DFT results

We ran r2SCAN on RbBr₂F [No. 194] and found that its volume is 35 Å³ per atom. When Si: silicon with 2 Si removed, in charge state −1, structure 146d13 is calculated with r2SCAN, the energy from the start is -1.16 eV. When Ag₂Cs₂IBr₃ [No. 38] is calculated with r2SCAN+rVV10, the volume is 35 Å³ per atom. We ran r2SCAN+rVV10 on the (100) surface of B2 TiZn [Pm-3m] and found that its surface energy is 2.4 J/m².